DFT results

substitutional I on the Ta site 3.3 Å below the N-terminated ε-TaN(101̄1) surface
functional: rev-vdW-DF2
height of I above the clean surface's top atoms: -3.00 Å
displacement of I from the lattice site: 0.38 Å
distance from I to the nearest N: 2.29 Å
distance from I to the nearest Ta: 2.64 Å
Bader charge of I: 0.19 e
largest displacement of a host atom: 0.35 Å

single I-for-Ti substitution 5.1 Å under the mixed Si–Ti termination of TiSi(210), b < c < a setting
functional: rev-vdW-DF2
height of I above the clean surface's top atoms: -5.33 Å
displacement of I from the lattice site: 0.59 Å
distance from I to the nearest Si: 2.44 Å
distance from I to the nearest Ti: 2.79 Å
Bader charge of I: -0.55 e
largest displacement of a host atom: 0.46 Å

substitutional I replacing one Ti atom at a depth of 4.2 Å beneath the TiN(100) surface
functional: rev-vdW-DF2
height of I above the clean surface's top atoms: -3.78 Å
displacement of I from the lattice site: 0.47 Å
distance from I to the nearest N: 2.33 Å
distance from I to the nearest Ti: 2.63 Å
Bader charge of I: 0.45 e
largest displacement of a host atom: 0.73 Å